Simulation summary

Within DLPNO-CCSD(T)/CBS//B3LYP-D4 plus ωB97M-V/SMD solvation with no outer waters, the aqueous equilibrium [Sb(OH)6]⁻ + C2H4O2 ⇌ [Sb(C2H3O2)(OH)5]⁻ + H2O (ligand, in any protonation state: acetate) (remark: not checked against measurements, and ωB97M-V/SMD's mean absolute error on binding constants is 9.3 log units) is found to have a log10 equilibrium constant (25 °C) of 0.8. the reaction [Hf(OH)4(H2O)2] + C4H7NO4 ⇌ [Hf(C4H6NO4)(OH)3(H2O)2] + H2O in aqueous solution (ligand, in any protonation state: L-aspartate) was studied in LC-ωPBE-D3(BJ)/SMD//B3LYP-D4 with no outer waters (remark: not checked against measurements, and ωB97M-V/SMD's mean absolute error on binding constants is 9.3 log units), where its log10 equilibrium constant (25 °C) equals 8.0. the conversion of [Ge(C2H3O2)(OH)5]²⁻ and C2H4O2 to [Ge(C2H3O2)2(OH)4]²⁻ and H2O in the aqueous phase (ligand, in any protonation state: acetate) was studied in ωB97M-V/C-PCM//B3LYP-D4 with no outer waters (remark: not checked against measurements, and ωB97M-V/SMD's mean absolute error on binding constants is 9.3 log units), where its log10 equilibrium constant (25 °C) equals 4.7. the reaction [MoO(OH)3(H2O)] + C2H8O7P2 ⇌ [MoO(C2H6O7P2)(OH)(H2O)2] + H2O in aqueous solution (ligand, in any protonation state: 1-hydroxyethane-1,1-diphosphonate) was studied in ωB97M-V/SMD//B3LYP-D4 with 12 explicit outer waters (remark: not checked against measurements, and ωB97M-V/SMD's mean absolute error on binding constants is 2.5 log units), where its log10 equilibrium constant (25 °C) equals 7.4 and its ΔrG⦵(25 °C) equals -42.1 kJ mol⁻¹. the aqueous equilibrium [TaOF2(OH)2(H2O)]⁻ + HF ⇌ [TaOF3(OH)(H2O)]⁻ + H2O was studied in PBE0-D3(BJ)/SMD//B3LYP-D4 with no outer waters (remark: not checked against measurements, and ωB97M-V/SMD's mean absolute error on binding constants is 9.3 log units), where its log10 equilibrium constant (25 °C) equals 9.7. Within r2SCAN-D4/SMD//B3LYP-D4 with 12 explicit outer waters, the reaction [CrO2(OH)2] + C2H4O2 ⇌ [CrO3(C2H4O2)] + H2O in aqueous solution (ligand, in any protonation state: acetate) (remark: not checked against measurements, and ωB97M-V/SMD's mean absolute error on binding constants is 2.5 log units; a species often fell apart among outer waters; a species may have a lower form) is found to have a log10 equilibrium constant (25 °C) of -10.0. the reaction of [Hf(OH)6]²⁻ with C4H6O5 in water to give [Hf(C4H3O5)(OH)3]²⁻ plus 3 H2O (ligand, in any protonation state: L-malate) was studied in ωB97M-V/SMD//B3LYP-D4 with no outer waters (remark: not checked against measurements, and ωB97M-V/SMD's mean absolute error on binding constants is 9.3 log units), where its log10 equilibrium constant (25 °C) equals 24.3 and its ΔrG⦵(25 °C) equals -138.5 kJ mol⁻¹. Within PBE0-D3(BJ)/SMD//B3LYP-D4 with no outer waters, the aqueous equilibrium [TaO(H3SiO4)(OH)3(H2O)]⁻ + H4SiO4 ⇌ [Ta(H3SiO4)2(OH)4]⁻ + H2O (ligand, in any protonation state: silicate) (remark: not checked against measurements, and ωB97M-V/SMD's mean absolute error on binding constants is 9.3 log units) is found to have a log10 equilibrium constant (25 °C) of 5.5. Pt(OH)4(H2O)2(aq) + H⁺ + HSO4⁻ = Pt(SO4)(OH)2(H2O)3(aq) + H2O (ligand, in any protonation state: sulfate) was studied in PBE0-D3(BJ)/SMD//B3LYP-D4 with 12 explicit outer waters (remark: not checked against measurements, and ωB97M-V/SMD's mean absolute error on binding constants is 2.5 log units), where its log10 equilibrium constant (25 °C) equals 4.4. Within PBE0-D3(BJ)/SMD//B3LYP-D4 with 12 explicit outer waters, [Zr(C2H3O2)(OH)(H2O)5]²⁺ + C2H4O2 = [Zr(C2H3O2)2(H2O)4]²⁺ + 2 H2O (aqueous) (ligand, in any protonation state: acetate) (remark: not checked against measurements, and ωB97M-V/SMD's mean absolute error on binding constants is 2.5 log units) is found to have a log10 equilibrium constant (25 °C) of 2.7.